Computed values

Q: What does r2SCAN+D3(BJ) give for a two-dimensional (2D) nanosheet of rhombohedral BiSb$_{2}$Te$_{4}$ (space group R-3m, #166) (2-layer slab)?
A: The mean distance to the nearest neighbour is 3.063 Å, the height between the outermost atoms is 23.79 Å and the mean spacing of the layers is 13.20 Å.

Task: estimate the r²SCAN result for the point defect Ge$_{\mathrm{Al}}$ in tetragonal V$_{2}$Ir$_{3}$Al intermetallic (space group P4/mmm, #123) (sublattice concentration 1/4).
Answer: lattice constant a 2.792 Å, lattice constant c 10.50 Å, mean distance from the doped site to its 12 nearest neighbours 2.660 Å and change in volume per atom 0.312 %